## InGaZnO4 (P2/m), Hf-O pair (Hf_In–O_i), Ga and Zn ordered in rows, charge +1, C1 but nearly Cs symmetry, local vibrational mode: the only one, mainly a stretch of O-O
r²SCAN results
remark: its lab check passed, but had no case like this
ν_harm(¹⁸O) − ν_harm(¹⁶O) for isotopic substitution of the defect O: -25.8 cm-1
isotopic shift in harmonic frequency on substituting ¹⁸O for ¹⁶O at a site 1.45 Å from the defect's O: -29.1 cm-1